Simulation summary

polar orthorhombic (Pca21) ZrO2 with Sc on 6.25% of the cation sites and compensating vacancies on 1.56% of the O sites, clamped to the polar phase's (111) plane at -2% biaxial strain, in its own lowest orientation, one quasi-random Zr30Sc2O63 cell
functional: LDA
remark: not checked against measurements
theoretical Eg (counting any defect levels): 3.34 eV

orthorhombic-phase (100) Hf0.5Zr0.5O2 on top of a-SiO2, Si atom (bonded to 3 O at 1.62 Å and 1 Si at 2.41 Å; 1.3 Å from the defect's centre; 3.1 Å into the amorphous SiO2 from the interface) at an O vacancy (charge 0; 2.1 Å into the amorphous SiO2 from the interface) in a stack
functional: HSE06 ΔSCF
remark: atoms' shifts narrowly missed their lab check; one small model of the interface; the alloy is an ordered stand-in; the frozen core made Si's shifts 12% too large in test molecules
Si 2p binding energy shift with respect to the same atom without the defect: -0.53 eV

gaseous ZrCl3(NHMe), name: trichloro(methylamido)zirconium
functional: B2GP-PLYP-D3(BJ)//ωB97X-D3(BJ)
remark: not checked against measurements
VIE: 9.75 eV
IP_ad: 9.03 eV
EA (vertical): 0.36 eV
adiabatic electron affinity: 0.91 eV
vertical electron detachment energy of the anion: 1.47 eV

Cr single atom on pristine 1T-phase PtS2 monolayer, free-standing
functional: rev-vdW-DF2 on r²SCAN+rVV10 geometries
remark: not checked against measurements; assumes that the spin changes freely
permeation barrier across the sheet, referenced to the lowest-energy site: 2.19 eV